formula & symmetry & case & method & remark & result \\
\hline
wurtzite AlAs & P63mc & electrons & HSE06+SOC & - & Seebeck coefficient at 600 K and a carrier concentration of 1e+18 cm⁻³ -674 uV/K; Seebeck coefficient at 600 K and a carrier concentration of 1e+19 cm⁻³ -476 uV/K; Seebeck coefficient at 600 K and a carrier concentration of 1e+20 cm⁻³ -281 uV/K; Seebeck coefficient at 600 K and a carrier concentration of 1e+21 cm⁻³ -108 uV/K \\
BaAg$_2$GeSe$_3$S & P1 & negative charge carriers (e⁻) & r2SCAN+SOC & The undoped crystal's own electrons and holes change the coefficient by 10 μV/K or more up to 10¹⁹ per cm³ at 900 K, and the second set's often at heavier doping and lower temperature too. Those values hang on the gap, and on giving electrons and holes the same relaxation time. r2SCAN usually makes a gap too narrow. HSE06 gives these bands a gap of 1.13 eV & Seebeck coefficient at 600 K and a carrier concentration of 1e+18 cm⁻³ -510 uV/K; Seebeck coefficient at 600 K and a carrier concentration of 1e+19 cm⁻³ -322 uV/K; Seebeck coefficient at 600 K and a carrier concentration of 1e+20 cm⁻³ -146 uV/K; Seebeck coefficient at 600 K and a carrier concentration of 1e+21 cm⁻³ -61 uV/K \\
ordered Mg$_{0.125}$Zn$_{0.875}$Se & F-43m & negative charge carriers (e⁻) & HSE06+SOC & - & Seebeck coefficient at 600 K and a carrier concentration of 1e+18 cm⁻³ -336 uV/K; Seebeck coefficient at 600 K and a carrier concentration of 1e+19 cm⁻³ -155 uV/K; Seebeck coefficient at 600 K and a carrier concentration of 1e+20 cm⁻³ -46 uV/K \\
In$_5$SnSb$_3$Te & P1 & p-type carriers & r2SCAN+SOC & The undoped crystal's own electrons and holes change the coefficient by 10 μV/K or more up to 10¹⁹ per cm³ at 300 K, up to 10¹⁹ at 600 K and up to 10²⁰ at 900 K, and the second set's often at heavier doping and lower temperature too. Those values, of which some even have their sign reversed, hang on the gap, and on giving electrons and holes the same relaxation time. r2SCAN usually makes a gap too narrow. HSE06 gives these bands a gap of 0.12 eV & Seebeck coefficient at 600 K and a carrier concentration of 1e+18 cm⁻³ -44 uV/K; Seebeck coefficient at 600 K and a carrier concentration of 1e+19 cm⁻³ 140 uV/K; Seebeck coefficient at 600 K and a carrier concentration of 1e+20 cm⁻³ 149 uV/K; Seebeck coefficient at 600 K and a carrier concentration of 1e+21 cm⁻³ 53 uV/K \\
ordered Mg$_{0.5}$Hg$_{0.5}$S & R3m & negative charge carriers (e⁻) & HSE06+SOC & - & Seebeck coefficient at 600 K and a carrier concentration of 1e+18 cm⁻³ -356 uV/K; Seebeck coefficient at 600 K and a carrier concentration of 1e+19 cm⁻³ -172 uV/K; Seebeck coefficient at 600 K and a carrier concentration of 1e+20 cm⁻³ -54 uV/K \\
MgCd7O8 & P3m1 & holes & r2SCAN+SOC & The undoped crystal's own electrons and holes change the coefficient by 10 μV/K or more up to 10¹⁹ per cm³ at 600 K and up to 10²⁰ at 900 K, and the second set's often at heavier doping and lower temperature too. Those values, of which some even have their sign reversed, hang on the gap, and on giving electrons and holes the same relaxation time. r2SCAN usually makes a gap too narrow. HSE06 gives these bands a gap of 1.45 eV & Seebeck coefficient at 600 K and a carrier concentration of 1e+18 cm⁻³ 25 uV/K; Seebeck coefficient at 600 K and a carrier concentration of 1e+19 cm⁻³ 523 uV/K; Seebeck coefficient at 600 K and a carrier concentration of 1e+20 cm⁻³ 346 uV/K; Seebeck coefficient at 600 K and a carrier concentration of 1e+21 cm⁻³ 162 uV/K \\
CdGa4As4S & R3m & electrons & HSE06+SOC & - & Seebeck coefficient at 600 K and a carrier concentration of 1e+18 cm⁻³ -258 uV/K; Seebeck coefficient at 600 K and a carrier concentration of 1e+19 cm⁻³ -103 uV/K \\
SrB$_4$O$_7$ & Pmn2$_1$ & negative charge carriers (e⁻) & HSE06+SOC & - & Seebeck coefficient at 600 K and a carrier concentration of 1e+18 cm⁻³ -620 uV/K; Seebeck coefficient at 600 K and a carrier concentration of 1e+19 cm⁻³ -423 uV/K; Seebeck coefficient at 600 K and a carrier concentration of 1e+20 cm⁻³ -235 uV/K; Seebeck coefficient at 600 K and a carrier concentration of 1e+21 cm⁻³ -98 uV/K \\
Tm(HCO$_2$)$_3$ & R3m & p-type carriers & HSE06 & - & Seebeck coefficient at 600 K and a carrier concentration of 1e+18 cm⁻³ 832 uV/K; Seebeck coefficient at 600 K and a carrier concentration of 1e+19 cm⁻³ 633 uV/K; Seebeck coefficient at 600 K and a carrier concentration of 1e+20 cm⁻³ 435 uV/K; Seebeck coefficient at 600 K and a carrier concentration of 1e+21 cm⁻³ 235 uV/K \\
WO$_3$ & P2$_1$2$_1$2$_1$ & negative charge carriers (e⁻) & r2SCAN+SOC & - & Seebeck coefficient at 600 K and a carrier concentration of 1e+18 cm⁻³ -653 uV/K; Seebeck coefficient at 600 K and a carrier concentration of 1e+19 cm⁻³ -455 uV/K; Seebeck coefficient at 600 K and a carrier concentration of 1e+20 cm⁻³ -260 uV/K; Seebeck coefficient at 600 K and a carrier concentration of 1e+21 cm⁻³ -93 uV/K \\
MgHfNi$_2$Bi$_2$ & I-42d & negative charge carriers (e⁻) & r2SCAN+SOC & The undoped crystal's own electrons and holes change the coefficient by 10 μV/K or more up to 10¹⁸ per cm³ at 300 K, up to 10²⁰ at 600 K and up to 10²⁰ at 900 K, and the second set's often at heavier doping and lower temperature too. Those values, of which some even have their sign reversed, hang on the gap, and on giving electrons and holes the same relaxation time. HSE06 gives these bands a gap of 0.26 eV & Seebeck coefficient at 600 K and a carrier concentration of 1e+18 cm⁻³ 18 uV/K; Seebeck coefficient at 600 K and a carrier concentration of 1e+19 cm⁻³ -121 uV/K; Seebeck coefficient at 600 K and a carrier concentration of 1e+20 cm⁻³ -297 uV/K; Seebeck coefficient at 600 K and a carrier concentration of 1e+21 cm⁻³ -135 uV/K \\
K$_2$AgVS$_4$ & Fddd & p-type carriers & HSE06+SOC & - & Seebeck coefficient at 600 K and a carrier concentration of 1e+18 cm⁻³ 681 uV/K; Seebeck coefficient at 600 K and a carrier concentration of 1e+19 cm⁻³ 483 uV/K; Seebeck coefficient at 600 K and a carrier concentration of 1e+20 cm⁻³ 289 uV/K; Seebeck coefficient at 600 K and a carrier concentration of 1e+21 cm⁻³ 122 uV/K \\